First-principles data

Crystal; Symmetry; Case; Functional; Remark; Result
Fe-Co-Ga compound Fe3CoGa; Cm; -; r2SCAN; -; "theoretical density 8.24 g/cm³; decomposition energy ΔEd (compound minus competing phases) 57 meV/atom; atomization energy per atom 4.42 eV/atom; DOS(EF) 0.44 per eV per atom"
alpha-quartz-type GaAsO4; P3121; -; r2SCANh; without LO-TO splitting; maximum zone-center phonon frequency (no LO-TO splitting) 983 1/cm
La2InTe; P4/mmm; (001) surface; r2SCAN+rVV10; -; WF 4.36 eV
cesium telluride Cs2Te2; Pbam; -; r2SCAN; -; "theoretical density 4.71 g/cm³; decomposition energy ΔEd (compound minus competing phases) -32 meV/atom; atomization energy per atom 2.56 eV/atom"